* 4H-silicon carbide, Sc_Si–Si_C center, 4H, q = 0, point group C3v: RPBE at r2SCAN's lattice mean separation of the defect's silicon atom from 3 neighbouring silicon atoms 2.175 Å
* zinc-blende SiGe, Si_i center, an ordered alloy, charge 0, C1 symmetry: RPBE at r2SCAN's lattice ⟨d(Si–Si)⟩ over 3 Si neighbors of the defect Si (64-site cell, single k-point) 2.361 Å